compound	system	method	remark	result
(101) surface of α-cristobalite SiO$_2$ with a single-silanol density of 4.9 nm⁻²	O atom (in CHCl3MoO2; bonded to C and Mo; accepting an H bond from O; one of 2 alike) of the adsorbed product of the step O-MoCl4* + HCOOH → O-MoCl3(O2CH)* + HCl (earlier: MoCl5 binds at O-H and loses Cl as HCl), surface coverage 0.61 nm⁻²	r2SCAN on r2SCAN+rVV10 geometries	the product may have lower forms	ground-state Bader charge of O -1.17 e; final-state Bader charge of O, including the core-hole charge -0.70 e; extra electrons in the adsorbate's Bader volumes with the core hole relative to the ground state (overestimate of charge transfer) 0.14; difference between the highest and lowest initial-state O 1s shifts of like atoms 0.26 eV
HfO$_2$(-111) (monoclinic, hydroxylated, 2.3 terminal OH nm⁻² + 2.3 bridging OH nm⁻²)	O atom (in C8H13HfO; bonded to C and Hf, and to Hf of the surface) of the adsorbed product of the step O-H* + Hf(MeCp)2Me(OMe) → O-Hf(MeCp)Me(OMe)* + MeCpH, surface coverage 0.76 nm⁻²	r2SCAN on r2SCAN+rVV10 geometries	the product may have lower forms	ground-state Bader charge of O -1.24 e; final-state Bader charge of O, including the core-hole charge -0.74 e; extra electrons in the adsorbate's Bader volumes with the core hole relative to the ground state (overestimate of charge transfer) 0.22
amorphous Al$_2$O$_3$ surface at a coverage of 7.2 OH per nm²	surface O atom (bonded to H and 2 Al; donating an H bond to O; 2.5 Å below the adsorbate-free surface's top heavy atom) beside intact adsorbed TaF5, surface coverage 0.90 nm⁻²	r2SCAN on r2SCAN+rVV10 geometries	one small patch, and a learned potential made the glass; the surface is metastable, as it has a lower form; a bond of the surface opens	ground-state Bader charge of O -1.55 e; final-state Bader charge of O, including the core-hole charge -0.91 e
clean (-111)-oriented monoclinic ZrO$_2$ surface	surface O atom (bonded to O and 3 Zr; 2.5 Å below the adsorbate-free surface's top heavy atom; O-O 1.48 Å, O-Zr 2.21 to 2.28 Å) beside reacted F2 (split into 2 × F (on Zr)), surface coverage 0.75 nm⁻²	r2SCAN on r2SCAN+rVV10 geometries	other products may be lower; less sure, as electrons probably drifted into a level that the hole pulls down	final-state Bader charge of O, including the core-hole charge -0.46 e
amorphous InGaZnO$_4$ surface at a coverage of 6.9 OH per nm²	O atom (bonded to O, and to Ga of the surface) of intact adsorbed O3, surface coverage 0.86 nm⁻²	r2SCAN on r2SCAN+rVV10 geometries	one small patch, and a learned potential made the glass; the surface is metastable, as it has a lower form; a bond of the surface opens	ground-state Bader charge of O -0.59 e; final-state Bader charge of O, including the core-hole charge -0.33 e; extra electrons in the adsorbate's Bader volumes with the core hole relative to the ground state (overestimate of charge transfer) 0.41